DFT results

When an O atom (bonded to 3 Ga and 1 Zn at 1.87 to 2.42 Å) in amorphous Ga-Zn oxide (Ga:Zn = 5:1) (defect-free, quenched sample 6) is calculated with HSE06 on r²SCAN geometries (remark: such values missed their lab check; a learned potential made the glass), the quadrupole coupling C_Q of ¹⁷O is 4.84 MHz.

We ran PBEsol on rescaled r²SCAN geometries on Cl migration by the interstitial mechanism in Mo3Si in Pm-3n (remark: not checked against measurements; one hop wasn't confirmed by a DFT saddle, so a barrier may be higher) and found that its migration barrier for diffusion in three dimensions (without zero-point energy) is 0.19 eV and its migration barrier for diffusion in three dimensions (with zero-point energy from r2SCAN) is 0.17 eV.